Calculated properties

| Crystal | Symmetry | System | Theory | Remark | Result |
|---|---|---|---|---|---|
| CdPb3Te4 | R-3m | - | PBEsol | doubtful: the gap is so narrow that the bands may be inverted | electron band mass 0.13 mₑ |
| Sn3HfS3Se5 | Pm | -1.5% equibiaxial strain in (001) | PBE+D3(BJ) | - | distance from selenium to the furthest atom in its first coordination sphere 2.741 Å; relative change in the (001) interplanar spacing 1.202 % |